At the GGA-PBE level, Ba$_{6}$Sr$_{6}$Pb$_{4}$S$_{3}$O (Fmm2) shows a ρ of 4.944 g cm⁻³, an avg. NN distance r$_{NN}$ of 3.042 Å, an a of 11.47 Å, a b-axis length of 11.69 Å, a c lattice constant of 22.95 Å and a mean nearest-neighbour (NN) distance of oxygen for a coordination number of 6 of 2.732 Å.
According to PBE+D3(BJ), BiAsSb$_{2}$Se$_{3}$Te$_{3}$ (Pm) has a ρ of 6.718 g cm⁻³, an avg. NN distance r$_{NN}$ of 2.872 Å, an a of 7.156 Å, a b-axis length of 4.116 Å, a c lattice constant of 19.40 Å and a β (conventional cell) of 97.01 deg.
At the GGA-PBE level, SnGeO$_{4}$ (C2) shows a ρ of 3.638 g cm⁻³, an avg. NN distance r$_{NN}$ of 1.849 Å, an a of 9.335 Å, a b-axis length of 5.378 Å, a c lattice constant of 9.288 Å and a β (conventional cell) of 91.46 deg.
According to GGA-PBEsol, HfZr$_{3}$O$_{8}$ (C2/m) has a ρ of 6.347 g cm⁻³, an avg. NN distance r$_{NN}$ of 2.089 Å, an a of 9.689 Å, a b-axis length of 6.467 Å, a c lattice constant of 4.845 Å and a β (conventional cell) of 90.05 deg.
According to PBE+D3(BJ), HfTe$_{2}$ (C2/m) has a ρ of 8.395 g cm⁻³, an avg. NN distance r$_{NN}$ of 2.869 Å and a mean nearest-neighbour (NN) distance of hafnium for a coordination number of 6 of 2.870 Å.
At the GGA-PBEsol level, AlGaNAs (Pmm2) shows a ρ of 4.807 g cm⁻³, an avg. NN distance r$_{NN}$ of 2.093 Å, a mean nearest-neighbour (NN) distance of gallium for a coordination number of 2 of 2.082 Å and a mean nearest-neighbour (NN) distance of aluminum for a coordination number of 2 of 1.963 Å.
According to rev-vdW-DF2, monoclinic Mo3ReS5SeTe2 (No. 6) has a ρ of 6.745 g cm⁻³, an avg. NN distance r$_{NN}$ of 2.472 Å, an a of 5.627 Å, a b-axis length of 3.269 Å, a c lattice constant of 12.97 Å and a β (conventional cell) of 91.51 deg.
At the PBE+D3(BJ) level, YTaBr$_{8}$ (P2) shows a ρ of 4.641 g cm⁻³, an avg. NN distance r$_{NN}$ of 2.552 Å, an a of 6.560 Å, a b-axis length of 7.790 Å, a c lattice constant of 6.605 Å and a β (conventional cell) of 105.5 deg.
At the r2SCAN+D3(BJ) level, H$_{5}$P$_{3}$O$_{10}$ (P$\bar{1}$) shows a ρ of 2.676 g cm⁻³, an avg. NN distance r$_{NN}$ of 1.239 Å, an a of 4.394 Å, a b-axis length of 5.507 Å, a c lattice constant of 6.882 Å and a mean nearest-neighbour (NN) distance of phosphorus for a coordination number of 4 of 1.582 Å.
At the r²SCAN level, Sc$_{2}$Pb$_{4}$NbBiO$_{12}$ (Pmm2) shows a ρ of 8.232 g cm⁻³, an avg. NN distance r$_{NN}$ of 2.082 Å, an a of 5.862 Å, a b-axis length of 8.201 Å, a c lattice constant of 5.928 Å and a mean nearest-neighbour (NN) distance of niobium for a coordination number of 4 of 1.935 Å.
At the GGA-PBE level, W$_{3}$PdGe$_{2}$Si$_{3}$ (Fmm2) shows a ρ of 11.10 g cm⁻³, an avg. NN distance r$_{NN}$ of 2.635 Å, an a of 4.614 Å, a b-axis length of 13.93 Å, a c lattice constant of 8.262 Å and a mean nearest-neighbour (NN) distance of germanium for a coordination number of 10 of 2.714 Å.
According to GGA-PBEsol, Ni$_{2}$Cu$_{3}$Ag (Amm2) has a ρ of 9.653 g cm⁻³, an avg. NN distance r$_{NN}$ of 2.499 Å, an a of 3.626 Å, a b-axis length of 3.626 Å, a c lattice constant of 10.88 Å and a mean nearest-neighbour (NN) distance of copper for a coordination number of 12 of 2.572 Å.
According to GGA-PBEsol, PbCd$_{5}$Se$_{3}$S$_{2}$Te (Cm) has a ρ of 5.628 g cm⁻³, an avg. NN distance r$_{NN}$ of 2.608 Å, an a of 14.73 Å, a b-axis length of 4.316 Å, a c lattice constant of 12.27 Å and a β (conventional cell) of 115.0 deg.
According to GGA-PBEsol, MgCd2ZnTeS3 (P1) has a ρ of 4.502 g cm⁻³, an avg. NN distance r$_{NN}$ of 2.433 Å, an a of 5.846 Å, a b-axis length of 5.857 Å, a c lattice constant of 7.087 Å and a mean nearest-neighbour (NN) distance of tellurium for a coordination number of 4 of 2.714 Å.
According to GGA-PBEsol, Ba$_{3}$B$_{6}$SnGeO$_{16}$ (P1) has a ρ of 4.669 g cm⁻³, an avg. NN distance r$_{NN}$ of 1.608 Å, an a of 5.111 Å, a b-axis length of 7.700 Å, a c lattice constant of 8.788 Å and a mean nearest-neighbour (NN) distance of germanium for a coordination number of 4 of 1.772 Å.
According to LDA, Ta$_{2}$Nb$_{5}$WC$_{2}$N$_{6}$ (I4mm) has a ρ of 11.14 g cm⁻³, an avg. NN distance r$_{NN}$ of 2.172 Å, an a of 4.334 Å, a c lattice constant of 17.74 Å, a mean nearest-neighbour (NN) distance of niobium for a coordination number of 6 of 2.193 Å and a mean nearest-neighbour (NN) distance of tungsten for a coordination number of 6 of 2.187 Å.
According to GGA-PBE, Sr$_{4}$Hf$_{2}$ZrNbO$_{12}$ (I4/mmm) has a ρ of 6.391 g cm⁻³, an avg. NN distance r$_{NN}$ of 2.220 Å, an a of 8.258 Å, a c lattice constant of 8.256 Å, a mean nearest-neighbour (NN) distance of niobium for a coordination number of 6 of 2.029 Å and a mean nearest-neighbour (NN) distance of zirconium for a coordination number of 6 of 2.087 Å.
According to LDA, KHF$_{2}$ (I4/mcm) has a ρ of 2.672 g cm⁻³, an avg. NN distance r$_{NN}$ of 1.519 Å, an a of 5.463 Å, a c lattice constant of 6.507 Å and a mean nearest-neighbour (NN) distance of potassium for a coordination number of 8 of 2.645 Å. Experimentally, it has a density of 2.37 g/cm³ and a = 5.681, c = 6.824 Å (tetragonal).
According to r²SCAN, CaBaZr$_{2}$O$_{6}$ (Amm2) has a ρ of 5.290 g cm⁻³, an avg. NN distance r$_{NN}$ of 2.157 Å, an a of 4.143 Å, a b-axis length of 8.188 Å, a c lattice constant of 8.437 Å and a mean nearest-neighbour (NN) distance of zirconium for a coordination number of 6 of 2.105 Å.
At the r2SCAN+D3(BJ) level, HfBr4 (P2/c) shows a ρ of 5.159 g cm⁻³, an avg. NN distance r$_{NN}$ of 2.524 Å, an a of 6.674 Å, a b-axis length of 7.778 Å, a c lattice constant of 6.517 Å and a β (conventional cell) of 108.6 deg. As measured, HfBr4 (Pa-3) has a density of 5.09 g/cm³ (theoretical (X-ray) density).
According to GGA-PBE, Na$_{2}$TaNbO$_{6}$ (R3) has a ρ of 5.626 g cm⁻³, an avg. NN distance r$_{NN}$ of 2.022 Å, an a of 5.543 Å, a c lattice constant of 13.84 Å and a mean nearest-neighbour (NN) distance of sodium for a coordination number of 6 of 2.518 Å.
At the GGA-PBE level, Hf$_{4}$Te$_{3}$SO$_{20}$ (Pm) shows a ρ of 4.819 g cm⁻³, an avg. NN distance r$_{NN}$ of 1.797 Å, an a of 7.134 Å, a b-axis length of 5.807 Å, a c lattice constant of 12.06 Å and a β (conventional cell) of 92.17 deg.
According to GGA-PBEsol, Mg4Ag3Au (Im-3m) has a ρ of 7.317 g cm⁻³, an avg. NN distance r$_{NN}$ of 2.834 Å, an a of 6.545 Å, a mean nearest-neighbour (NN) distance of gold for a coordination number of 8 of 2.834 Å and a mean nearest-neighbour (NN) distance of silver for a coordination number of 8 of 2.834 Å.
At the GGA-PBEsol level, Mg$_{2}$TeS (P4/mmm) shows a ρ of 3.957 g cm⁻³, an avg. NN distance r$_{NN}$ of 2.782 Å, a mean nearest-neighbour (NN) distance of tellurium for a coordination number of 6 of 2.796 Å and a mean nearest-neighbour (NN) distance of sulfur for a coordination number of 6 of 2.796 Å.
According to GGA-PBEsol, SnPbZrTiO$_{6}$ (Pmm2) has a ρ of 6.879 g cm⁻³, an avg. NN distance r$_{NN}$ of 2.013 Å, an a of 5.586 Å, a b-axis length of 5.597 Å, a c lattice constant of 4.331 Å and a mean nearest-neighbour (NN) distance of lead for a coordination number of 8 of 2.681 Å.
According to PBE+D3(BJ), P$_{2}$S$_{3}$ (C2/m) has a ρ of 2.813 g cm⁻³, an avg. NN distance r$_{NN}$ of 2.195 Å, an a of 12.61 Å, a b-axis length of 3.380 Å, a c lattice constant of 8.768 Å and a β (conventional cell) of 92.61 deg.
At the GGA-PBE level, ScInO$_{3}$ (C2/m) shows a ρ of 5.308 g cm⁻³, an avg. NN distance r$_{NN}$ of 2.071 Å, an a of 11.99 Å, a b-axis length of 3.251 Å, a c lattice constant of 6.946 Å and a β (conventional cell) of 106.3 deg.
At the GGA-PBE level, stannite Cu$_{2}$CdSnS$_{4}$ (I$\bar{4}$2m) shows a ρ of 4.628 g cm⁻³, an avg. NN distance r$_{NN}$ of 2.377 Å and a mean nearest-neighbour (NN) distance of cadmium for a coordination number of 4 of 2.567 Å. Experiment gives it a density of 4.75 g/cm³ (tetragonal).
According to GGA-PBE, InGa$_{3}$Al$_{2}$As$_{2}$Sb$_{4}$ (Cm) has a ρ of 4.860 g cm⁻³, an avg. NN distance r$_{NN}$ of 2.594 Å, an a of 16.10 Å, a b-axis length of 4.336 Å, a c lattice constant of 10.32 Å and a β (conventional cell) of 105.8 deg.
At the GGA-PBEsol level, InAlSe$_{3}$ (Cc) shows a ρ of 4.708 g cm⁻³, an avg. NN distance r$_{NN}$ of 2.413 Å, an a of 6.817 Å, a b-axis length of 12.06 Å, a c lattice constant of 6.744 Å and a β (conventional cell) of 105.5 deg.
At the r²SCAN level, Cd$_{3}$Hg$_{3}$Be$_{2}$Zn$_{4}$S$_{12}$ (Cm) shows a ρ of 5.157 g cm⁻³, an avg. NN distance r$_{NN}$ of 2.327 Å, an a of 6.747 Å, a b-axis length of 11.68 Å, a c lattice constant of 13.10 Å and a β (conventional cell) of 90.12 deg.
At the GGA-PBEsol level, Bi$_{2}$SbAs (Pm) shows a ρ of 8.464 g cm⁻³, an avg. NN distance r$_{NN}$ of 2.871 Å, a mean nearest-neighbour (NN) distance of antimony for a coordination number of 6 of 3.131 Å and a mean nearest-neighbour (NN) distance of arsenic for a coordination number of 6 of 3.128 Å.